{"compound": "H4MnO2Cl2", "space_group": "#12", "system": "-3% uniaxial strain along [001]", "method": "r²SCAN", "remark": "not the ground state; doubtful", "mean electron effective mass [m_e]": 1.83}
{"compound": "Sn6H16O4P2", "space_group": "P-1", "system": "+1.5% biaxial strain in the (100) plane, other dimensions held", "method": "optB88-vdW", "mean electron effective mass [m_e]": 0.57}
{"compound": "Ga2Na2SeTe3", "space_group": "#42", "system": "-2.4% biaxial strain in the (010) plane", "method": "GGA-PBEsol", "mean electron effective mass [m_e]": 0.21}
{"compound": "HfZnCuLiS4", "space_group": "#16", "system": "-1% uniaxial strain along [010]", "method": "HLE16", "mean electron effective mass [m_e]": 0.75}
{"compound": "NbTaLa2O8", "space_group": "#5", "system": "+1.6% biaxial strain in the (100) plane, other dimensions held", "method": "r²SCAN", "mean electron effective mass [m_e]": 2.57}
{"compound": "C2H9N4O4P", "space_group": "#9", "method": "rVV10", "remark": "doubtful: the cell isn't fully relaxed", "mean electron effective mass [m_e]": 2.99}
{"compound": "CuAg2FrSe2", "space_group": "#12", "method": "GAM", "mean electron effective mass [m_e]": 0.37}
{"compound": "CdAg2SiS2Se2", "space_group": "#5", "method": "r²SCAN", "mean electron effective mass [m_e]": 0.17}